RbYSnBr6 in P312 was studied in MACE-MPA-0 (machine-learned potential), where its average volume per atom equals 43 Å³/atom.